| compound | space group | system | theory | ε_s |
|---|---|---|---|---|
| SrAgSCl | P4/nmm | -2.4% uniaxial strain along [001] | r2SCAN | 27.0 |
| orthorhombic rubidium hydrosulfide | No. 63 | at 3 GPa, starting from the Cmcm structure | r2SCAN | 5.7 |